With DFT-r2SCAN, we obtain for an O atom (bonded to 1 In, 1 Ga and 2 Zn; 2.75 Å from the defect) at an O vacancy with one H 2.1 Å away (charge -1; as H on metal; the missing O was bonded to 1 Ga and 2 Zn; the metals nearest to the vacant site are Zn at 1.4 Å, Ga at 1.6 Å, Zn at 2.8 Å, Zn at 3.4 Å and Zn at 3.6 Å) in amorphous InGaZnO4 (remark: such values missed their lab check; a learned potential made the glass; metals trap two of the electrons, and in HSE06 such forms are almost never as stable as charge +1) a C_Q(¹⁷O) of -2.25 MHz and an EFG asymmetry parameter η of 0.23.

Calculations on an O atom (bonded to 3 Ga; 2.67 Å from the defect) at an O vacancy (charge +2; the missing O was bonded to 1 In, 2 Ga and 1 Zn; nearest metals Ga at 1.9 Å, Zn at 2.2 Å, In at 2.3 Å, Ga at 2.4 Å and Ga at 3.5 Å) in amorphous 1:4:1 indium-gallium-zinc oxide with HSE06 on r2SCAN geometries (remark: such values missed their lab check; a learned potential made the glass; includes a lasting rearrangement of the glass) yield a C_Q(¹⁷O) of 5.08 MHz.

With LAK on r2SCAN geometries, we obtain for an O atom (bonded to 2 Ga and 1 Zn; 3.67 Å from the defect) at an O vacancy with two H 3.4 and 5.8 Å away (charge +2; as one H on metal and a hydroxyl; the missing O was bonded to 2 Ga and 1 Zn; the metals nearest to the vacant site are Ga at 1.7 Å, Ga at 2.0 Å, Zn at 2.2 Å, Ga at 3.3 Å and Zn at 3.4 Å) in amorphous Ga-Zn oxide (Ga:Zn = 2:1) (remark: such values missed their lab check; a learned potential made the glass; includes a lasting rearrangement of the glass) a C_Q(¹⁷O) of 5.11 MHz.

Calculations on an O atom (bonded to 1 In and 3 Ga; 3.84 Å from the defect) at an O vacancy (charge +2; the missing O was bonded to 4 In; nearest metals In at 2.1 Å, In at 2.2 Å, In at 2.2 Å, In at 2.2 Å and Ga at 3.4 Å) in amorphous oxide of In and Ga in the atomic ratio 1:1 with HSE06 on r2SCAN geometries (remark: such values missed their lab check; a learned potential made the glass) yield a C_Q(¹⁷O) of -2.48 MHz.

Calculations on an O atom (bonded to 4 In at 2.11 to 2.28 Å) (the higher in coupling of 2 such) in amorphous oxide of In and Zn in the atomic ratio 2:1 (pristine, quenched model 4) with LAK on r2SCAN geometries (remark: such values missed their lab check; a learned potential made the glass) yield a C_Q(¹⁷O) of 1.81 MHz.

Calculations on an O atom (bonded to 3 In and 1 Ga at 2.08 to 2.25 Å) in amorphous oxide of In and Ga in the atomic ratio 2:1 (pristine, quenched model 3) with LAK on r2SCAN geometries (remark: such values missed their lab check; a learned potential made the glass) yield a C_Q(¹⁷O) of 1.40 MHz.

Calculations on an O atom (bonded to 2 In and 2 Ga; 3.86 Å from the defect) at an O vacancy (charge +2; the missing O was bonded to 4 In; nearest metals In at 2.3 Å, In at 2.4 Å, In at 2.5 Å, In at 2.6 Å and Ga at 3.5 Å) in amorphous 3:1:2 indium-gallium-zinc oxide with DFT-r2SCAN (remark: such values missed their lab check; a learned potential made the glass) yield a C_Q(¹⁷O) of 3.86 MHz and an EFG asymmetry parameter η of 0.50.

Calculations on an O atom (bonded to 4 Zn at 1.96 to 2.01 Å) in amorphous oxide of In and Zn in the atomic ratio 1:3 (pristine, quenched model 7) with r2SCAN with semicore states (remark: such values missed their lab check; a learned potential made the glass) yield a C_Q(¹⁷O) of -1.45 MHz.